Within r²SCAN, gallium niobium sulfide (GaNb4S8) [F-43m] (r2SCAN-relaxed structure) is found to have an areal ballistic conductance for transport normal to the (001) plane of 0.180 ×10¹⁵ S/m², an areal ballistic conductance for transport normal to the (110) plane of 0.168 ×10¹⁵ S/m² and an areal ballistic conductance for transport normal to the (111) plane of 0.163 ×10¹⁵ S/m².

calcium iridium silicide (CaIrSi3) [I4mm] (r2SCAN-relaxed structure) was studied in LAK, where its areal ballistic conductance for transport normal to the (001) plane equals 0.516 ×10¹⁵ S/m², its areal ballistic conductance for transport normal to the (100) plane equals 0.438 ×10¹⁵ S/m², its areal ballistic conductance for transport normal to the (110) plane equals 0.453 ×10¹⁵ S/m², its areal ballistic conductance for transport normal to the (101) plane equals 0.466 ×10¹⁵ S/m² and its areal ballistic conductance for transport normal to the (111) plane equals 0.457 ×10¹⁵ S/m².

BaPdGe3 [I4mm] (r2SCAN structure) was studied in r²SCAN, where its areal ballistic conductance for transport normal to the (001) plane equals 0.360 ×10¹⁵ S/m², its areal ballistic conductance for transport normal to the (100) plane equals 0.497 ×10¹⁵ S/m², its areal ballistic conductance for transport normal to the (110) plane equals 0.495 ×10¹⁵ S/m², its areal ballistic conductance for transport normal to the (101) plane equals 0.485 ×10¹⁵ S/m² and its areal ballistic conductance for transport normal to the (111) plane equals 0.488 ×10¹⁵ S/m².

lithium strontium germanide (LiSr2Ge3) [Fddd] (structure optimized with r2SCAN, axes chosen so that c > b > a) was studied in HSE06 (remark: its Fermi surface is small, so slight doping could change this greatly), where its areal ballistic conductance for transport normal to the (001) plane equals 0.0375 ×10¹⁵ S/m², its areal ballistic conductance for transport normal to the (100) plane equals 0.0401 ×10¹⁵ S/m², its areal ballistic conductance for transport normal to the (010) plane equals 0.0585 ×10¹⁵ S/m², its areal ballistic conductance for transport normal to the (110) plane equals 0.0470 ×10¹⁵ S/m², its areal ballistic conductance for transport normal to the (101) plane equals 0.0400 ×10¹⁵ S/m² and its areal ballistic conductance for transport normal to the (011) plane equals 0.0519 ×10¹⁵ S/m².

Within GGA-PBEsol, Heusler LuCu2In [Fm-3m] (r2SCAN structure) is found to have an areal ballistic conductance for transport normal to the (001) plane of 0.546 ×10¹⁵ S/m², an areal ballistic conductance for transport normal to the (110) plane of 0.553 ×10¹⁵ S/m² and an areal ballistic conductance for transport normal to the (111) plane of 0.589 ×10¹⁵ S/m².

Within HSE06, Td-NbIrTe4 [Pmn2_1] (structure optimized with r2SCAN, axes chosen so that c > b > a) (remark: without dispersion, so weakly bound layers or chains may lie too far apart; its Fermi surface is small, so slight doping could change this greatly; this method found a gap on its coarse mesh, which may be false) is found to have an areal ballistic conductance for transport normal to the (111) plane of 0.0341 ×10¹⁵ S/m².

SrZnSb2 [Pnma] (r2SCAN structure, axes b < c < a) was studied in r²SCAN (remark: without dispersion, so weakly bound layers or chains may lie too far apart; its Fermi surface is small, so slight doping could change this greatly), where its areal ballistic conductance for transport normal to the (111) plane equals 0.0193 ×10¹⁵ S/m².

Within LAK, the Lu-Au compound Lu2Au [Pnma] (r2SCAN-optimized geometry with lattice parameters b < a < c) is found to have an areal ballistic conductance for transport normal to the (111) plane of 0.233 ×10¹⁵ S/m².

molybdenum nickel phosphide (Mo2Ni6P3) [Pmmn] (r²SCAN geometry, a < c < b setting) was studied in LAK, where its areal ballistic conductance for transport normal to the (001) plane equals 0.312 ×10¹⁵ S/m², its areal ballistic conductance for transport normal to the (100) plane equals 0.395 ×10¹⁵ S/m², its areal ballistic conductance for transport normal to the (010) plane equals 0.283 ×10¹⁵ S/m², its areal ballistic conductance for transport normal to the (110) plane equals 0.389 ×10¹⁵ S/m², its areal ballistic conductance for transport normal to the (101) plane equals 0.379 ×10¹⁵ S/m² and its areal ballistic conductance for transport normal to the (011) plane equals 0.312 ×10¹⁵ S/m².

Within LAK, rhenium nitride (Re3N) [P-6m2] (r2SCAN-relaxed structure) is found to have an areal ballistic conductance for transport normal to the (0001) plane of 0.977 ×10¹⁵ S/m², an areal ballistic conductance for transport normal to the (10-10) plane of 0.725 ×10¹⁵ S/m², an areal ballistic conductance for transport normal to the (11-20) plane of 0.736 ×10¹⁵ S/m² and an areal ballistic conductance for transport normal to the (10-11) plane of 0.810 ×10¹⁵ S/m².

rock-salt YSe [Fm-3m] (r2SCAN-relaxed structure) was studied in r²SCAN (remark: the lattice has imaginary phonons at 295 K in one or more functionals), where its areal ballistic conductance for transport normal to the (001) plane equals 0.644 ×10¹⁵ S/m², its areal ballistic conductance for transport normal to the (110) plane equals 0.712 ×10¹⁵ S/m² and its areal ballistic conductance for transport normal to the (111) plane equals 0.736 ×10¹⁵ S/m².

Within r²SCAN, hafnium copper silicide (Hf3Cu4Si4) [Immm] (structure optimized with r2SCAN, axes chosen so that c > b > a) is found to have an areal ballistic conductance for transport normal to the (001) plane of 0.399 ×10¹⁵ S/m², an areal ballistic conductance for transport normal to the (100) plane of 0.376 ×10¹⁵ S/m², an areal ballistic conductance for transport normal to the (010) plane of 0.511 ×10¹⁵ S/m², an areal ballistic conductance for transport normal to the (110) plane of 0.415 ×10¹⁵ S/m², an areal ballistic conductance for transport normal to the (101) plane of 0.373 ×10¹⁵ S/m² and an areal ballistic conductance for transport normal to the (011) plane of 0.489 ×10¹⁵ S/m².

Within r²SCAN + SOC, rhodium selenide (RhSe2) [Pnma] (r2SCAN-optimized geometry with lattice parameters b < c < a) (remark: it has a gap, or nearly one, in some functional, so may be no metal) is found to have an areal ballistic conductance for transport normal to the (111) plane of 0.0484 ×10¹⁵ S/m².

D011 Al3Ni was studied in GGA-PBEsol (remark: not checked against measurements), where its areal ballistic conductance for transport normal to the (111) plane equals 0.501 ×10¹⁵ S/m² and its orientation-averaged ballistic conductance per unit area equals 0.506 ×10¹⁵ S/m².

Within r²SCAN + SOC, ZrNiAl-type ScRuSi (r2SCAN-relaxed structure) is found to have an areal ballistic conductance for transport normal to the (0001) plane of 0.388 ×10¹⁵ S/m², an areal ballistic conductance for transport normal to the (10-10) plane of 0.0817 ×10¹⁵ S/m², an areal ballistic conductance for transport normal to the (11-20) plane of 0.0807 ×10¹⁵ S/m² and an areal ballistic conductance for transport normal to the (10-11) plane of 0.339 ×10¹⁵ S/m².

Within r²SCAN, CaAuGa [Pnma] (r2SCAN structure, axes b < a < c) is found to have an areal ballistic conductance for transport normal to the (111) plane of 0.416 ×10¹⁵ S/m².

Within GGA-PBEsol, shandite-type Ni3In2S2 (r2SCAN-relaxed structure) is found to have an areal ballistic conductance for transport normal to the (0001) plane of 0.278 ×10¹⁵ S/m², an areal ballistic conductance for transport normal to the (10-10) plane of 0.408 ×10¹⁵ S/m², an areal ballistic conductance for transport normal to the (11-20) plane of 0.411 ×10¹⁵ S/m² and an areal ballistic conductance for transport normal to the (10-11) plane of 0.401 ×10¹⁵ S/m².

Within LAK, calcium indium nitride (Ca4In2N) [I4_1/amd] (r2SCAN-relaxed structure) is found to have an areal ballistic conductance for transport normal to the (001) plane of 0.0500 ×10¹⁵ S/m², an areal ballistic conductance for transport normal to the (100) plane of 0.234 ×10¹⁵ S/m², an areal ballistic conductance for transport normal to the (110) plane of 0.252 ×10¹⁵ S/m², an areal ballistic conductance for transport normal to the (101) plane of 0.233 ×10¹⁵ S/m² and an areal ballistic conductance for transport normal to the (111) plane of 0.252 ×10¹⁵ S/m².

Within LAK, the Sc-Pd-Zn compound ScPdZn [Cmcm] (r²SCAN geometry, a < c < b setting) is found to have an areal ballistic conductance for transport normal to the (001) plane of 0.600 ×10¹⁵ S/m², an areal ballistic conductance for transport normal to the (100) plane of 0.680 ×10¹⁵ S/m², an areal ballistic conductance for transport normal to the (010) plane of 0.580 ×10¹⁵ S/m², an areal ballistic conductance for transport normal to the (110) plane of 0.675 ×10¹⁵ S/m², an areal ballistic conductance for transport normal to the (101) plane of 0.615 ×10¹⁵ S/m² and an areal ballistic conductance for transport normal to the (011) plane of 0.570 ×10¹⁵ S/m².

Within GGA-PBEsol, C14 Laves phase BaMg2 (r2SCAN-relaxed structure) is found to have an areal ballistic conductance for transport normal to the (0001) plane of 0.199 ×10¹⁵ S/m², an areal ballistic conductance for transport normal to the (10-10) plane of 0.369 ×10¹⁵ S/m², an areal ballistic conductance for transport normal to the (11-20) plane of 0.377 ×10¹⁵ S/m² and an areal ballistic conductance for transport normal to the (10-11) plane of 0.343 ×10¹⁵ S/m².

Within r²SCAN, hexagonal Laves phase ScOs2 (remark: not checked against measurements) is found to have an areal ballistic conductance for transport normal to the (0001) plane of 0.953 ×10¹⁵ S/m², an areal ballistic conductance for transport normal to the (10-10) plane of 0.474 ×10¹⁵ S/m², an areal ballistic conductance for transport normal to the (11-20) plane of 0.483 ×10¹⁵ S/m², an areal ballistic conductance for transport normal to the (10-11) plane of 0.671 ×10¹⁵ S/m² and an orientation-averaged ballistic conductance per unit area of 0.698 ×10¹⁵ S/m².

lanthanum rhodium germanide (LaRhGe2) [Cmcm] (crystal structure from r2SCAN, cell edges c, a, b in order of increasing length) was studied in r²SCAN + SOC, where its areal ballistic conductance for transport normal to the (111) plane equals 0.582 ×10¹⁵ S/m².

tantalum boride (Ta3B4) [Immm] (structure optimized with r2SCAN, axes chosen so that c > b > a) was studied in r²SCAN, where its areal ballistic conductance for transport normal to the (111) plane equals 0.722 ×10¹⁵ S/m².

lanthanum telluride (LaTe2) [Pma2] (r2SCAN-optimized geometry with lattice parameters b < a < c) was studied in r²SCAN (remark: without dispersion, so weakly bound layers or chains may lie too far apart; its Fermi surface is small, so slight doping could change this greatly), where its areal ballistic conductance for transport normal to the (111) plane equals 0.0138 ×10¹⁵ S/m².

the Y-Ir-Sn compound YIrSn [Pnma] (r2SCAN-optimized geometry with lattice parameters b < a < c) was studied in HSE06, where its areal ballistic conductance for transport normal to the (111) plane equals 0.438 ×10¹⁵ S/m².

Within HSE06, ZrRhSn [P-62m] (r2SCAN structure) is found to have an areal ballistic conductance for transport normal to the (0001) plane of 0.412 ×10¹⁵ S/m², an areal ballistic conductance for transport normal to the (10-10) plane of 0.0645 ×10¹⁵ S/m², an areal ballistic conductance for transport normal to the (11-20) plane of 0.0636 ×10¹⁵ S/m² and an areal ballistic conductance for transport normal to the (10-11) plane of 0.357 ×10¹⁵ S/m².

Within LAK, NbPtGe [Pnma] (r2SCAN structure, axes b < a < c) is found to have an areal ballistic conductance for transport normal to the (001) plane of 0.394 ×10¹⁵ S/m², an areal ballistic conductance for transport normal to the (100) plane of 0.360 ×10¹⁵ S/m², an areal ballistic conductance for transport normal to the (010) plane of 0.362 ×10¹⁵ S/m², an areal ballistic conductance for transport normal to the (110) plane of 0.354 ×10¹⁵ S/m², an areal ballistic conductance for transport normal to the (101) plane of 0.375 ×10¹⁵ S/m² and an areal ballistic conductance for transport normal to the (011) plane of 0.359 ×10¹⁵ S/m².

Bi2Ir2O7 [Fd-3m] (r2SCAN structure) was studied in GGA-PBEsol, where its areal ballistic conductance for transport normal to the (001) plane equals 0.329 ×10¹⁵ S/m², its areal ballistic conductance for transport normal to the (110) plane equals 0.334 ×10¹⁵ S/m² and its areal ballistic conductance for transport normal to the (111) plane equals 0.314 ×10¹⁵ S/m².

Within GGA-PBEsol, La3Sn7 [Cmmm] (r2SCAN structure, axes a < c < b) is found to have an areal ballistic conductance for transport normal to the (111) plane of 0.330 ×10¹⁵ S/m².

scandium copper germanide (Sc3Cu4Ge4) [Immm] (structure optimized with r2SCAN, axes chosen so that c > b > a) was studied in GGA-PBEsol, where its areal ballistic conductance for transport normal to the (001) plane equals 0.185 ×10¹⁵ S/m², its areal ballistic conductance for transport normal to the (100) plane equals 0.297 ×10¹⁵ S/m², its areal ballistic conductance for transport normal to the (010) plane equals 0.258 ×10¹⁵ S/m², its areal ballistic conductance for transport normal to the (110) plane equals 0.303 ×10¹⁵ S/m², its areal ballistic conductance for transport normal to the (101) plane equals 0.290 ×10¹⁵ S/m² and its areal ballistic conductance for transport normal to the (011) plane equals 0.257 ×10¹⁵ S/m².

barium zinc silicide (BaZn2Si2) [I4/mmm] (r2SCAN-relaxed structure) was studied in r²SCAN + SOC, where its areal ballistic conductance for transport normal to the (001) plane equals 0.209 ×10¹⁵ S/m², its areal ballistic conductance for transport normal to the (100) plane equals 0.287 ×10¹⁵ S/m², its areal ballistic conductance for transport normal to the (110) plane equals 0.268 ×10¹⁵ S/m², its areal ballistic conductance for transport normal to the (101) plane equals 0.278 ×10¹⁵ S/m² and its areal ballistic conductance for transport normal to the (111) plane equals 0.267 ×10¹⁵ S/m².

Within HSE06, the La-Pt compound LaPt5 [P6/mmm] (r2SCAN-relaxed structure) is found to have an areal ballistic conductance for transport normal to the (0001) plane of 0.860 ×10¹⁵ S/m², an areal ballistic conductance for transport normal to the (10-10) plane of 0.539 ×10¹⁵ S/m², an areal ballistic conductance for transport normal to the (11-20) plane of 0.543 ×10¹⁵ S/m² and an areal ballistic conductance for transport normal to the (10-11) plane of 0.778 ×10¹⁵ S/m².